DFT results

Q: What does r2SCAN+rVV10 give for a surface O atom (bonded to H and Si, and to Ga of the adsorbate; level with the adsorbate-free surface's top heavy atom) beside the adsorbed product of the step Ga-O-H* + HfCl4 → Ga-O-HfCl3* + HCl (earlier: GaMe3 binds at O-H and loses Me as CH4, then H2O replaces the grafted group's Me with OH, releasing CH4 (twice)) on OH-terminated α-cristobalite SiO2(101) bearing 4.9 single Si–OH groups per square nanometer (coverage 0.61 per nm²) (remark: the product may have lower forms)?
A: The interatomic distance between bonded O and H atoms is 0.97 Å, the interatomic distance between bonded O and Si atoms is 1.68 Å and the O–Ga(ads) bond length is 2.08 Å.

Task: estimate the r2SCAN+rVV10 result for a surface O atom (bonded to H and 2 Al, and to Hf of the adsorbate; donating 2 H bonds to O; level with the adsorbate-free surface's top heavy atom; one of 3 alike) beside intact adsorbed HfCl4 on hydroxylated α-Al2O3(0001) (15.3 bridging OH/nm²) (coverage 0.73 per nm²).
Answer: interatomic distance between bonded O and H atoms 0.99 Å, length of the shortest oxygen–aluminum bond 1.90 Å, longest O–Al bond length 2.00 Å, O–Hf(ads) bond length 2.25 Å and r(H···O) of the shortest donated H-bond 2.01 Å